DFT results

TaMn4Ni15 (P4/mmm); r2SCAN; calculated bandgap: 0.00 eV
Cl6CoSbTl (P312); HSE06; calculated bandgap: 3.21 eV
Mg2Pd3Zn6 (P-1); r2SCAN; calculated bandgap: 0.00 eV
ordered Zr0.75Ti0.25Rh (P4/mmm); r2SCAN; calculated bandgap: 0.00 eV
Bi2Pd9Ti (P4/mmm); r2SCAN; calculated bandgap: 0.00 eV
EuGeLi2O2S2 (C2); HSE06; calculated bandgap: 2.72 eV
AsIn4Se3 (I4/mmm); r2SCAN+rVV10; calculated bandgap: 0.00 eV
AlFePt2 (Pmmn); r2SCAN; calculated bandgap: 0.00 eV
F9Hg2NiRb3 (P-3m1); HSE06; calculated bandgap: 2.99 eV
F8K3Zn2 (R-3m); HSE06; calculated bandgap: 0.00 eV
BaCa2Cl8Sr (P2/m); HSE06; calculated bandgap: 6.67 eV
Ag2CdS2Se2Sn (C2); HSE06; calculated bandgap: 1.02 eV